{"formula": "body-centered cubic vanadium", "case": "under biaxial strain of -0.5% in the (001) plane", "xc": "GGA-PBEsol", "density of states within about 0.2 eV of the Fermi level [states/eV per atom]": 1.699, "mean Fermi velocity [10⁵ m/s]": 4.112, "Drude plasma energy (mean over directions) [eV]": 8.457, "Drude plasma energy (in the basal plane) [eV]": 8.476, "Drude plasma energy (along c) [eV]": 8.420, "resistivity times mean free path, ρλ (mean over directions) [10⁻¹⁶ Ω m²]": 3.358, "expt.": "unstrained V (Im-3m): plasma energy 5.29 eV (from infrared Drude fit, optical), plasma energy 4.92 eV (from infrared Drude fit, optical)"}
{"formula": "Heusler LiNi₂Sn", "xc": "vdW-DF-cx", "density of states within about 0.2 eV of the Fermi level [states/eV per atom]": 0.643, "mean Fermi velocity [10⁵ m/s]": 5.104}
{"formula": "Heusler LiPd₂Ge", "sg": "Fm3̄m", "xc": "DFT-LDA", "density of states within about 0.2 eV of the Fermi level [states/eV per atom]": 0.436, "mean Fermi velocity [10⁵ m/s]": 7.246}
{"formula": "L12 ScPd₃", "sg": "Pm3̄m", "xc": "r²SCAN", "density of states within about 0.2 eV of the Fermi level [states/eV per atom]": 0.562, "mean Fermi velocity [10⁵ m/s]": 4.106, "Drude plasma energy (mean over directions) [eV]": 4.930, "resistivity times mean free path, ρλ (mean over directions) [10⁻¹⁶ Ω m²]": 11.70}
{"formula": "platinum (Pt)", "case": "at 10 GPa", "xc": "r²SCAN", "density of states within about 0.2 eV of the Fermi level [states/eV per atom]": 1.653, "mean Fermi velocity [10⁵ m/s]": 4.601, "Drude plasma energy (mean over directions) [eV]": 9.176, "resistivity times mean free path, ρλ (mean over directions) [10⁻¹⁶ Ω m²]": 3.506, "expt.": "Pt (fcc, Fm-3m) at ambient pressure: plasma energy 5.15 eV (optical)"}
{"formula": "CrB-type calcium monosilicide", "xc": "GGA-PBEsol", "density of states within about 0.2 eV of the Fermi level [states/eV per atom]": 0.462, "mean Fermi velocity [10⁵ m/s]": 3.464, "Drude plasma energy (mean over directions) [eV]": 3.033, "resistivity times mean free path, ρλ (mean over directions) [10⁻¹⁶ Ω m²]": 24.09}
{"formula": "CrB-type nickel monoboride", "case": "at 12 GPa", "xc": "DFT-LDA", "density of states within about 0.2 eV of the Fermi level [states/eV per atom]": 0.260, "mean Fermi velocity [10⁵ m/s]": 5.086}
{"formula": "WRuSi", "sg": "F4̄3m", "xc": "RPBE", "remark": "doubtful", "density of states within about 0.2 eV of the Fermi level [states/eV per atom]": 0.074}
{"formula": "NbSiAs", "sg": "P4/nmm", "case": "under biaxial strain of -3.6% in the (001) plane", "xc": "GGA-PBE", "density of states within about 0.2 eV of the Fermi level [states/eV per atom]": 0.192, "energy relative to the unstrained cell [meV/atom]": 49.00, "mean in-plane stress, positive in tension [GPa]": -13.95}
{"formula": "rock-salt ScAs", "sg": "Fm-3m", "case": "+2.4% biaxial strain in the (001) plane", "xc": "r²SCAN", "density of states within about 0.2 eV of the Fermi level [states/eV per atom]": 0.106, "Drude plasma energy (mean over directions) [eV]": 2.370, "Drude plasma energy (in the basal plane) [eV]": 2.303, "Drude plasma energy (along c) [eV]": 2.498, "resistivity times mean free path, ρλ (mean over directions) [10⁻¹⁶ Ω m²]": 59.37, "resistivity times mean free path, ρλ (in the basal plane) [10⁻¹⁶ Ω m²]": 62.39}
{"formula": "RuPtAgGa", "sg": "F4̄3m", "case": "using the RuPtAgAl cell parameters", "xc": "r²SCAN", "density of states within about 0.2 eV of the Fermi level [states/eV per atom]": 0.850, "mean Fermi velocity [10⁵ m/s]": 3.792, "Drude plasma energy (mean over directions) [eV]": 5.225, "resistivity times mean free path, ρλ (mean over directions) [10⁻¹⁶ Ω m²]": 7.751}
{"formula": "rock-salt TiN", "sg": "Fm-3m", "xc": "optB88-vdW", "density of states within about 0.2 eV of the Fermi level [states/eV per atom]": 0.432, "mean Fermi velocity [10⁵ m/s]": 6.887, "shear modulus (Hill average) [GPa]": 186.3, "Young's modulus (Hill average) [GPa]": 457.5, "elastic constant C11 [GPa]": 580.5, "elastic constant C12 [GPa]": 129.6, "expt.": "shear modulus 192 GPa (cubic), Young's modulus 350 GPa, C11 631 GPa (cubic), C12 165 GPa (cubic)"}